Computed values

Within DFT (r2SCAN), NaSrZrSbO6 (F-43m) is found to have a modulus of rigidity (G) of 103 GPa and a Young's modulus of 257 GPa.

Within DFT (r2SCAN), Ti5CO2N2 (R-3m) is found to have a modulus of rigidity (G) of 147 GPa and a Young's modulus of 368 GPa.